{"compound": "one monolayer of SnGeTe2 in the SnS structure type, oriented with Ge,Te above and Sn,Te below", "system": "paraelectric phase, on the ferroelectric lattice", "method": "DFT (LDA)", "remark": "not checked against measurements", "relative energy E_rel with the polar configuration as reference [meV per 4-atom cell]": 23.40}
{"compound": "one monolayer of SiGeTe2 in the SnS structure type, oriented with Si,Te above and Ge,Te below", "system": "paraelectric phase, fully relaxed", "method": "DFT-PBEsol", "remark": "not checked against measurements; the gap closes, so it's sensitive to the k-mesh", "relative energy E_rel with the polar configuration as reference [meV per 4-atom cell]": 22.41}
{"compound": "an SnS-type monolayer of PbGeSSe (Ge and S above, Pb and Se below)", "system": "in a form with no polar shift, on the polar form's lattice", "method": "DFT (LDA)", "remark": "not checked against measurements", "relative energy E_rel with the polar configuration as reference [meV per 4-atom cell]": 245.11}